Calculated properties

MgGeBr₄ (space group R3̄m) | r2SCAN+rVV10 | heat of formation: -1.12 eV per atom
LaMg₄Ir (space group P6̄2m) | r²SCAN | heat of formation: -0.29 eV per atom
MgZnS2 (space group I-42d) | r2SCAN+rVV10 | heat of formation: -1.29 eV per atom
KCuTe (space group P63/mmc) | r2SCAN+rVV10 | heat of formation: -0.69 eV per atom
cubic perovskite lanthanum titanium trioxide | r2SCAN+rVV10 | heat of formation: -3.55 eV per atom
Pr₂MgGe₂ (space group P4/mbm) | r²SCAN | heat of formation: -0.85 eV per atom
PrNi₄B (space group P6/mmm) | r²SCAN | heat of formation: -0.37 eV per atom
InClF₂ (space group Imma) | r2SCAN+rVV10 | heat of formation: -2.32 eV per atom
Ru₁₆N (space group P3̄m1), non-spin-polarized | r²SCAN | heat of formation: 0.10 eV per atom
Sc₄ZrN₅ (space group I4/m) | r²SCAN | heat of formation: -2.17 eV per atom
Hf36AgSi17C18 (space group P-6m2), no spin | r²SCAN | heat of formation: -0.82 eV per atom
Cd₂Si₂AsP₃ (space group C2) | r2SCANh | heat of formation: -0.28 eV per atom
Ta₃Nb₂ (space group I4/mmm) | optB86b-vdW | heat of formation: 0.00 eV per atom
MoTe7S8O32 (space group P1) | r²SCAN | heat of formation: -1.10 eV per atom
V₅Ga₂C₃ (space group R3̄m) | r²SCAN | heat of formation: -0.60 eV per atom
CuSbTe (space group C2/m) | rev-vdW-DF2 | heat of formation: 0.06 eV per atom
Zr3TaSe8 (space group R-3m) | r²SCAN | heat of formation: -1.38 eV per atom
MgHg₇Zn₈S₁₆ (space group P1) | r2SCANh | heat of formation: -0.69 eV per atom
NeTa54 (space group P-4m2), no spin | r²SCAN | heat of formation: 0.12 eV per atom
CrAlSi (space group I4mm) | r²SCAN | heat of formation: -0.15 eV per atom
BiInSe3 (space group R3m) | HSE06+D3 | heat of formation: -0.53 eV per atom
Zn8Ga15Ge8SbN32 (space group I-4) | r2SCANh | heat of formation: -0.42 eV per atom
Nb2CuSi2 (space group C2/m) | r²SCAN | heat of formation: -0.52 eV per atom
Li₄Fe₃GaO₈ (space group P4̄m2) | r2SCAN+U+rVV10 | heat of formation: -2.02 eV per atom
Eu₂MgGa₃ (space group Cm) | HSE06 | heat of formation: -0.44 eV per atom
Ag3BiSe4 (space group C2/m) | r²SCAN | heat of formation: -0.18 eV per atom
1T-zirconium diselenide | r2SCAN+rVV10 | heat of formation: -1.57 eV per atom
Na₃Au₃Bi₂ (space group R3̄m) | r2SCAN+rVV10 | heat of formation: -0.31 eV per atom
scheelite-type dysprosium niobate | r²SCAN | heat of formation: -3.48 eV per atom
FeCu₃Al₆ (space group P3m1) | r²SCAN | heat of formation: -0.23 eV per atom
YGaS₃ (space group Ama2) | r2SCAN+rVV10 | heat of formation: -1.56 eV per atom
calcium magnesium oxide (CaMgO₂) (space group Pmmn) | r2SCAN+rVV10 | heat of formation: -3.06 eV per atom